DFT results

| Formula | Space group | Method | Cell volume per atom [Å3/atom] |
|---|---|---|---|
| ordered Ga0.5Al0.5As | #156 | DFT-r2SCAN | 22.8 |
| Co2LaB2 | #139 | DFT-PBEsol | 12.8 |